Ba<sub>2</sub>SrWO<sub>6</sub> (#225), with the lattice vectors of Ba<sub>2</sub>SrSeO<sub>6</sub> by r2SCAN+D3(BJ)-ATM => static dielectric constant 40
BaSrLuAsO6 (F-43m) by DFT (r2SCAN) => static dielectric constant 22
Al3GaC2O2 (Fmm2), +0.8% uniaxial strain along [010] by DFT (r2SCAN) => static dielectric constant 12
NaCaP (#216) by DFT (PBEsol) => static dielectric constant 10
Al<sub>3</sub>P<sub>2</sub>As (#156) by DFT (PBEsol) => static dielectric constant 11
FrScTe2 (P63/mmc) by DFT (PBEsol) (remark: doubtful) => static dielectric constant 17
PoGa<sub>2</sub>Se<sub>4</sub> (#87) by r2SCAN+D3(BJ) => static dielectric constant 15
InGa2P3 (Cmc21) by DFT (r2SCAN) => static dielectric constant 12
β-Al2TiO5 (Cmcm), +2% uniaxial strain along [001], other dimensions held by DFT (PBEsol) => static dielectric constant 17
LaHfNbO<sub>6</sub> (#163), (0001) biaxial strain, ε = -0.5% by DFT (PBEsol) => static dielectric constant 29
BaBi<sub>2</sub>ZrO<sub>6</sub> (#148), at a pressure of 1.5 GPa by DFT (PBEsol) => static dielectric constant 47
Sr<sub>2</sub>CN<sub>2</sub>F<sub>2</sub> (#164) by r2SCAN+D3(BJ) => static dielectric constant 7